Computed values

compound	case	functional	remark	result
baddeleyite-type hafnium oxide	N–Mg defect pair (N_O–Mg_Hf), energetically preferred configuration in each charge state	DD-r²SCAN	the supercell may bias an open shell's anisotropy; not checked against measurements	strain derivative of the formation energy in charge state 0 under tensile biaxial strain in the (001) plane -1 meV/%; formation energy change per unit tensile strain under [100] uniaxial stress, defect charge 0 -50 meV/%
α-cristobalite SiO2(101) surface with 4.9 single silanol groups per nm²	C atom (in a molecule with no bond to the surface; bonded to 2 H and 2 C; C-C 1.52 to 1.53 Å) of intact adsorbed BuPO3H2, surface coverage 0.61 nm⁻²	PBEsol ΔSCF on r²SCAN+rVV10 geometries	not checked against measurements	core-level C 1s binding-energy shift (relative to C bonded to 2 H and 2 C in gaseous BuPO3H2, 1.52 and 1.52 Å from its heavy neighbours) -0.41 eV
loss of one H atom from adsorbed CH3N to the Al/Rh-terminated RhAl(110) surface, leaving CH2N* and H*	-	optB88-vdW//rev-vdW-DF2	not checked against measurements	Δ_rE for separately adsorbed species 0.14 eV
adsorbed manganese cluster of 4 atoms on graphene	adsorption only, no surface reaction	r²SCAN+rVV10	this method missed its lab check	energy of the heaped or upright form less the flat-lying form -0.46 eV
a-InGaZnO4 (6.9 OH/nm²)	surface Ga atom (bonded to 5 O; 4.4 Å below the adsorbate-free surface's top heavy atom) beside the adsorbed product of the step O-AlMeCl* + H2O → O-AlCl(OH)* + CH4 (earlier: AlMe2Cl monomer binds at O-H and loses Me as CH4), surface coverage 0.86 nm⁻²	r²SCAN+rVV10	one small patch, and a learned potential made the glass; the surface is metastable, as it has a lower form; the product may have lower forms	length of the shortest gallium–oxygen bond 1.86 Å; maximum bond distance r_max(Ga–O) 2.05 Å
HCO adsorbed on the N-terminated (10-11) surface of ε-TaN	-	RPBE//rev-vdW-DF2	the same calculation in rev-vdW-DF2 missed its lab check	formation energy relative to CH4(g), H2O(g) and H2(g) 0.17 eV
O vacancy with added H near the amorphous HfO2/amorphous InGa3Zn2O8 interface	in the amorphous HfO2, 5.8 Å away from interface 1	HISS	one site in one model; shallow levels aren't counted; the passivant doesn't stay bonded at the defect	equilibrium charge state over the entire bandgap of amorphous InGa3Zn2O8 3 e
Co-decorated (11-24)[1-100] symmetric tilt grain boundary in hcp Ru	solute coverage 1.55 atoms/nm²	RPBE	the same calculation in r2SCAN missed its lab check	segregation energy at the most stable site, relative to the most stable site in bulk Ru (negative = bound) -0.31 eV